DFT results

gas-phase reaction Ru(EtCp)2 → Ru(EtCp) + EtCp by r²SCAN-D4//PBE0-D3(BJ) (remark: not checked against measurements) => bond dissociation enthalpy at 298 K 566.2 kJ mol⁻¹
amorphous Ga-Zn oxide (Ga:Zn = 5:1), O atom (bonded to 2 Ga and 1 Zn at 1.85 to 1.99 Å), defect-free, quenched sample 1 by HSE06 on r²SCAN geometries (remark: such values missed their lab check; a learned potential made the glass) => ¹⁷O C_Q 3.24 MHz
substitutional P on the Cu site at the metastable variant of the Σ5 (310)[001] symmetric tilt grain boundary in θ-CuAl2, substitutional at a Cu site 1.5 Å from the GB plane, one solute per 0.91 nm² by r²SCAN (remark: not checked against measurements; the solute relaxes over 1 Å off that site) => segregation energy relative to a substitutional site in bulk CuAl2 (negative = favorable segregation) -0.44 eV
a 2-atom Nb cluster on Si(111), with one H on each top Si atom, lowest form found, including any reaction with the surface by r²SCAN+rVV10 (remark: it reacts with the surface, and a lower structure may well be missing) => minimum Nb–Nb distance within the cluster 2.52 Å, shortest bond length to surface H 1.87 Å, net Hirshfeld spin moment of the cluster 0.1 μ_B, metal–support adhesion energy of the whole cluster, with the free cluster held in its adsorbed shape (positive if bound) 6.14 eV
aqueous conversion of [TeO2(OH)(H2O)]⁻ (seesaw, singlet) to [TeO(OH)3]⁻ (seesaw, singlet), water gained or lost referenced to the liquid by ωB97M-V/SMD//B3LYP-D4 with 12 explicit outer waters and a learned potential's vibrations (remark: not checked against measurements; unsure by about 10 kJ/mol) => ΔG°(25 °C) 6.0 kJ mol⁻¹
oxygen-deficient Al-doped rutile TiO2 (2 Ti-site Al and 1 O vacancy in 8 f.u.), lowest arrangement found, (101) film strained 50% of the way to the lattice of RuO2, space group P1 by r²SCAN+rVV10 (remark: not checked against measurements) => mean bond distance around Al 1.872 Å, shortest bond distance involving aluminum 1.781 Å, effective co-ordination number of aluminum 5.4, greatest distance of any Al atom from its ideal site 0.29 Å, mean bond distance around Ti 1.926 Å, shortest bond distance involving titanium 1.751 Å
fluorinated (-111) face of monoclinic-phase HfO2 carrying 18.3 fluorine atoms per square nanometer, N atom (bonded to 2 C and Hf, and to Hf of the surface; N-C 1.47 to 1.48 Å, N-Hf 2.30 Å, N-surface Hf 2.45 Å) of intact adsorbed Hf(NMe2)4, surface coverage 0.76 nm⁻² by PBEsol ΔSCF on r²SCAN+rVV10 geometries (remark: not checked against measurements; the surface is metastable, as it has a lower form; a bond of the surface opens) => N 1s binding energy minus that of N bonded to 2 C and one Hf in Hf(NMe2)4 gas 1.82 eV
unsupported (0001) nanosheet of 10 cation layers taken from the wurtzite polymorph of ZnO (P6_3mc), uncovered surfaces by r²SCAN on r²SCAN+rVV10 geometries (remark: not checked against measurements; the relaxation didn't fully converge; unsure, as the film's gap is nearly or fully closed in r2SCAN+rVV10; includes the effect of the field from its faces' net charge) => slab energy in excess of the bulk crystal divided by the total area of both surfaces 2.008 J m-2, E − E_bulk(wurtzite, P63mc) 226.6 meV per cation
the gas-phase dissociative ionization e⁻ + MoH2 → MoH⁺ + H + 2 e⁻ by r²SCAN-D4//ωB97X-D3(BJ) (remark: not checked against measurements) => 0 K thermochemical threshold energy 10.29 eV
O vacancy occupied by a single H atom in amorphous In-Ga-Zn-O (In:Ga:Zn = 3:1:1), mean of 4 sites, each with 3 In nearest neighbours by HSE06 (remark: a learned potential made the glass; not checked against measurements; leaves out levels buried in the valence band; some of its traps are shallow in r2SCAN, and may ionise in a larger cell) => position of the filled Kohn-Sham defect state relative to the CBM, q = -1 -0.80 eV
tetragonal polymorph of Hf0.5Zr0.5O2 (P42/nmc), Hf16Zr16O64 SQS supercell, one configuration, matched to the polar phase's (101) plane at +3% biaxial strain, own lowest-energy orientation by r²SCAN+rVV10 (remark: not checked against measurements; the tetragonal cell is distorted, and is tetragonal only on average) => smallest of the three pseudocubic lattice parameters 5.055 Å, intermediate axis length of the pseudocubic unit cell 5.191 Å, largest of the three pseudocubic cell lengths 5.207 Å
HfCuSi (Pnma, no. 62), structure optimized with r2SCAN, axes chosen so that c > a > b by LAK + Boltzmann transport with a constant mean free path (remark: the same calculation in r2SCAN missed its lab check) => 1/(e·abs(mean R_H)) at 295 K 2.21 ×10²² cm⁻³, ratio of Hall mobility to mean free path (in nm) at 295 K 1.54 cm²/Vs
cubic diamond (carbon), Al–vacancy pair (AlC–VC), ground-state structure at each charge state q by r²SCAN => lowest principal value of the force dipole tensor at defect charge q = 0 (positive when it dilates the crystal) -7.8 eV, intermediate eigenvalue of the elastic dipole tensor in charge state 0 (positive for lattice expansion) 20.6 eV, largest principal value of the elastic dipole tensor in charge state 0 (positive for lattice expansion) 27.3 eV
BaPtAs2 (Cmcm, no. 63), relaxed using the r2SCAN functional, c the shortest axis and b the longest by HSE06 => ρ₀λ product along a (constant mean free path approximation) 18.9 ×10⁻¹⁶ Ω m², ρ₀λ product along b (constant mean free path approximation) 57.2 ×10⁻¹⁶ Ω m², ρ₀λ product along c (constant mean free path approximation) 16.1 ×10⁻¹⁶ Ω m², ρ×λ figure of merit (constant mean free path, from the isotropic average of the conductivity tensor) 22.6 ×10⁻¹⁶ Ω m²
*MoO(OH)Br2 → *MoOBr2 + *OH on the Si-terminated (112) facet of tetragonal-phase MoSi2 by RPBE//rev-vdW-DF2 (remark: this method puts whole depositions too far uphill; the surface itself rearranges) => reaction energy with each species adsorbed separately -0.89 eV
α-cristobalite SiO2(101) with 4.9 single silanols per nm², O atom (in C9H24HfN3O3; bonded to 2 O) of the adsorbed product of the step O-Hf(NEtMe)3* + O3 → O-Hf(NEtMe)2(NMeCHMe-OOOH)* (earlier: Hf(NEtMe)4 binds at O-H and loses NEtMe as HNEtMe), coverage 0.61 per nm² by r²SCAN ΔSCF on r²SCAN+rVV10 geometries (remark: its lab check passed, but had no case like this; the product may have lower forms) => O 1s core-level shift excluding final-state screening, relative to the same line of the substrate 3.18 eV
IrF6 + N2H4 → Ir(NH2NH)F5 + HF TS (protolysis, gas phase), quartet path by ωB97X-D3(BJ) => r_Ir–F (breaking bond) 2.53 Å, Mayer bond order of the scissile iridium–fluorine bond 0.19, r_H–N (breaking bond) 1.59 Å, Mayer bond order of the scissile hydrogen–nitrogen bond 0.12, Ir-N distance (forming bond) 2.67 Å, Mayer bond order of the incipient Ir···N bond 0.21
interstitial H near the interface of SiO2 on the polar faces of 4H-SiC, 1.6 Å into the amorphous SiO2 from interface 1, the Si face, (0001), of 4H-SiC against SiO2, bonded to 1 O at charge +1, bonded to 1 Si at charge -1 by TASK (remark: one site in one model; one charge is only metastable; the H stays a proton, with its electrons on the stack's own atoms; the same calculation in HSE06 missed its lab check) => (+1/0) charge transition level above the VBM of 4H-SiC 3.05 eV
tetragonal (P42/nmc) HfO2 doped with 9.38 at.% Si (cation basis), fully relaxed, single Hf29Si3O64 SQS by HSE06 on r²SCAN+rVV10 geometries (remark: not checked against measurements; the polar phase is strongly distorted; the tetragonal cell is distorted, and is tetragonal only on average) => highest occupied level relative to that of the polar Pca2_1 phase, aligned at the anions -0.08 eV, CBO with respect to the polar Pca21 phase, aligned at the anions -0.08 eV
the reaction Al(CH3)2Cl2* → Al(CH3)2Cl* + Cl* on Al-terminated Al3Ti(110) by harmonic transition-state theory on rev-vdW-DF2 (remark: this method missed its lab check on barriers; an adsorbate has partly split; the saddle is mainly another motion than the bond's breaking) => 300 °C reverse rate constant per site at unit coverages, log10(k/s⁻¹) 9.4
Li5Sn2 (R-3m), r2SCAN structure by PBEsol + Boltzmann transport with a constant mean free path (remark: the same calculation in r2SCAN missed its lab check) => 1/(e·abs(mean R_H)) at 295 K 2.25 ×10²² cm⁻³, ratio of Hall mobility to mean free path (in nm) at 295 K 1.16 cm²/Vs
Al/Ta co-substituted rutile TiO2 (1 Al and 1 Ta per 8 f.u., each replacing one Ti), most energetically favorable configuration examined, (101) film epitaxially constrained to the IrO2 lattice, symmetry P1 by r²SCAN+rVV10 (remark: not checked against measurements; for one orientation of the dopants) => mean bond distance around Ti 1.946 Å, shortest bond distance involving titanium 1.840 Å, effective co-ordination number of titanium 5.9, greatest distance of any Ti atom from its ideal site 0.15 Å, mean bond distance around Al 1.914 Å, shortest bond distance involving aluminum 1.890 Å
outward diffusion of H at the stepped Ir(211) surface, 1.4 H atoms/nm², from its most stable site 2.15 to 4.3 Å deep to that up to 2.15 Å deep by rev-vdW-DF2 => overall energy barrier without zero-point correction 0.36 eV, shift in activation energy due to zero-point vibrations 0.13 eV, ν_0(300 °C) 2.6e+12 s⁻¹
gas-phase reaction Hf(N(CH3)2)3Cp → Hf(N(CH3)2)2(CH3N)Cp + CH3 by PBE0-D3(BJ) (remark: not checked against measurements) => reaction enthalpy Δ_rH at T = 298 K 323.9 kJ mol⁻¹, ΔS_reaction (T = 298 K, P = 1 bar) 182 J/(mol K)